| compound | space group | case | theory | largest displacement magnitude among host-lattice atoms [Å] |
|---|---|---|---|---|
| tetragonal Cr₈Rh | I4/mmm | neutral Nᵢ center, cell size N_atoms = 27 | r2SCAN | 0.480 |
| cubic Fr₂LuAgBr₆ | Fm3̄m | neutral Hᵢ center, cell size N_atoms = 30 | r2SCAN | 0.122 |
| YbSi3 | I4/mmm | neutral H interstitial, 64-atom cell | r2SCAN | 0.275 |
| rhombohedral CdZn₃Sn₂O₈ | R3̄m | neutral Liᵢ center, cell size N_atoms = 28 | r2SCAN | 0.424 |